Calculated properties

Formula	Case	Functional	Result
aqueous [Ga(S2O3)(H2O)5]⁺	octahedral, singlet, ligand bound by 1 S; ligand, in any protonation state: thiosulfate	ωB97M-V/SMD//B3LYP-D4 with no outer waters	intrinsic atomic orbital partial charge on gallium 1.17 e; sum of IAO partial charges over the atoms of the S₂O₃ ligand -1.21 e; average intrinsic atomic orbital (IAO) charge per coordinated water molecule 0.21 e; IAO charge on the most positive H 0.451 e
[Ga(C₃H₄N₂)(H₂O)₅]3+ (solvent: water)	octahedral, singlet, ligand bound by 1 ring N, protonated at ring N; ligand, in any protonation state: imidazole	ωB97M-V/SMD//B3LYP-D4 with no outer waters	intrinsic atomic orbital partial charge on gallium 1.38 e; intrinsic atomic orbital charge on the imidazole ligand 0.37 e; average intrinsic atomic orbital (IAO) charge per coordinated water molecule 0.25 e; IAO charge on the most positive H 0.456 e
aqueous [Ga(C4H4O4)(H2O)5]⁺	octahedral, singlet, ligand bound by 1 carboxyl O; ligand, in any protonation state: succinate	ωB97M-V/SMD//B3LYP-D4 with no outer waters	intrinsic atomic orbital partial charge on gallium 1.37 e; intrinsic atomic orbital charge on the succinate ligand -1.31 e; average intrinsic atomic orbital (IAO) charge per coordinated water molecule 0.19 e; IAO charge on the most positive H 0.453 e
aqueous [Ga(C3H6NO2)(H2O)4]²⁺	octahedral, singlet, ligand bound by 1 amine N and 1 carboxyl O; ligand, in any protonation state: L-alaninate	ωB97M-V/SMD//B3LYP-D4 with no outer waters	intrinsic atomic orbital partial charge on gallium 1.37 e; intrinsic atomic orbital charge on the L-alaninate ligand -0.34 e; average intrinsic atomic orbital (IAO) charge per coordinated water molecule 0.24 e; IAO charge on the most positive H 0.456 e